Simulation summary

According to r2SCAN+rVV10, an isolated Ta adatom on Mo(110) under 3% biaxial tensile strain has a shortest distance to an Mo atom at the transition state of the lowest-barrier hop of 2.41 Å, an elevation above the unadsorbed surface's outermost atom at the activated state of the easiest hop of 1.87 Å, a q_Bader at the saddle point of the easiest hop of 0.24 e and an absolute Hirshfeld spin moment of the adatom at the saddle point of the easiest hop of 0.00 μB.